{"formula": "Cl₁₂Mn₅V", "sg": "C2/m", "xc": "r2SCAN+U+rVV10", "in-plane electron effective mass [m0]": 1.2, "electron density-of-states effective mass [m0]": 4.1, "effective density of states for electrons at room temperature [per cm³]": 2e+20, "E(next same-spin CB) − E(lowest CB) [eV]": 0.05, "opposite-spin CB edge relative to the overall CB minimum [eV]": 0.39, "effective hole mass [m0]": 31}